Computed values

formula; symmetry; case; theory; remark; result
triclinic Sn₂GeSi₉; No. 1; Al at the Sn position (next to 2 Ge and 2 Si), 1 in every 4 substituted; PBEsol; doubtful; substitutional energy 0.0 eV
monoclinic Sr₂PdGe₂; No. 12; neutral missing Sr atom (11-fold site), 30-atom supercell, referenced to the pure elements; PET-OMat-S (machine-learned potential); -; defect formation enthalpy ΔHf 3.0 eV